formula & space group & case & functional & remark & electronic density of states near the Fermi level (within about 0.2 eV) [states/eV per atom] \\
\hline
Al3Ni & Pm-3m & (111) surface, 13.3 Å film & PBE & doubtful & 0.382 \\